Computed values

[B3LYP-D4/C-PCM] second intermediate in the aqueous cleavage of the Ge-N bond of GeF3-NH2 (a cluster model of the oxidised surface of a nitride of Ge) by HF2⁻, 3 further explicit waters, etchant at 1 mol/L, associative path; at this point: adduct: Ge–N distance to the leaving group = 1.866 angstrom, new Ge–O bond length = 1.795 angstrom, ∠(new ligand–central atom–leaving group) = 120 deg
[B3LYP-D4/C-PCM] GeF3-NH2 (solvent: water), starting species, no attack yet on the dash-marked bond: Ge–N distance to the leaving group = 1.785 angstrom